InGaSSe [No. 160], +0.8% equibiaxial strain in (0001) by MACE-MPA-0+D3(BJ) (machine-learned potential) -> V/N 26 Å3/atom
MgAlSe2I [P2/m], +5.4% shear strain between [001] and [010] by GW (G0W0@PBEsol) -> calculated direct gap Eg,dir 2.465 eV